Computed values

According to transition-state theory on RPBE with r2SCAN+rVV10's prefactor, a lone copper adatom at a B step on Cu(111) whose edge has magnesium in every second site (remark: the same calculation in r2SCAN+rVV10 missed its lab check on barriers; the adatom is metastable, as it's lower once it enters or rearranges the surface; the added element's arrangement is assumed) has a terrace hopping rate per path at 25 °C of 7.4e+10 s⁻¹. At the transition-state theory on r2SCAN+rVV10 level, a lone iridium adatom at an A step on Ir(111) whose edge has indium in every second site (remark: this method missed its lab check on barriers; the adatom is metastable, as it's lower once it enters or rearranges the surface; the added element's arrangement is assumed) shows a terrace hopping rate per path at 25 °C of 330000 s⁻¹, a terrace hopping rate per path at 100 °C of 7.9e+06 s⁻¹, a terrace hopping rate per path at 250 °C of 3e+08 s⁻¹ and a terrace hopping rate per path at 400 °C of 2.2e+09 s⁻¹. According to transition-state theory on RPBE with PBEsol's prefactor, a lone rhodium adatom at a B step on Rh(111) whose edge has germanium in every second site (remark: the same calculation in r2SCAN+rVV10 missed its lab check on barriers; the adatom is metastable, as it's lower once it enters or rearranges the surface; the added element's arrangement is assumed) has a terrace hopping rate per path at 25 °C of 2.6e+09 s⁻¹, a terrace hopping rate per path at 100 °C of 1e+10 s⁻¹ and a terrace hopping rate per path at 250 °C of 4.6e+10 s⁻¹. According to transition-state theory on r2SCAN+rVV10 with PBEsol's prefactor, a single nickel adatom at an A-type step, with its square microfacet, on Ru(0001) (remark: this method missed its lab check on barriers; the slab's magnetism may be an artefact) has a terrace hopping rate per path at 25 °C of 2.8e+07 s⁻¹, a terrace hopping rate per path at 100 °C of 2.9e+08 s⁻¹, a terrace hopping rate per path at 250 °C of 4.3e+09 s⁻¹ and a terrace hopping rate per path at 400 °C of 1.9e+10 s⁻¹.